Calculated properties

| formula | system | functional | remark | result |
|---|---|---|---|---|
| amorphous SiO₂ surface with an OH density of 4.1 nm⁻² | reaction O-[C5H13O2Si]* + HfCp(NMe2)3 → O-Hf(C5H5)(NMe2)2* + [C5H13O2Si]NMe2 (HfCp(NMe2)3 = (cyclopentadienyl)tris(dimethylamido)hafnium) at a full inhibitor layer of trimethoxy(propyl)silane (bound by Si(nPr)(OMe)3 + H* → SiC5H13O2* + CH4O; 2.8 per nm²), less one molecule per cell,, 1.45 nm² slab cell, gas phase at 10 Pa | transition-state theory on r2SCAN+rVV10 | not checked against measurements; an unconfirmed saddle; one patch of a glass that a learned potential made; the slab has a lower form; with estimated vibrations | log10 of the prefactor of the reaction from the adsorbed state in s⁻¹ at 250 °C 10.2; log10 k_fwd (k_fwd in s⁻¹, adsorbed reactant) at 250 °C -15.0 |
| carbon-depositing step CH₃C* → CH₃* + C* on mixed nitrogen/titanium-terminated TiN(100) | - | optB88-vdW//rev-vdW-DF2 | the same calculation in rev-vdW-DF2 missed its lab check | activation energy (Ea) relative to the adsorbed reactant state 1.58 eV |
| CH₃C(ads) → CH₂C(ads) + H(ads) on the Mo(110) surface | - | rev-vdW-DF2 | not checked against measurements | ΔrE for separately adsorbed species -0.14 eV |
| amorphous Ta2O5 with 4.7 OH per nm² | reaction HfCpCl3 → Hf(C5H5)Cl2* + Cl* (HfCpCl3 = trichloro(cyclopentadienyl)hafnium), 1.27 nm² cell | r2SCAN+rVV10 | not checked against measurements; one patch of a glass that a learned potential made; the slab has a lower form | energy of the adsorbed products relative to the separated reactants -1.68 eV |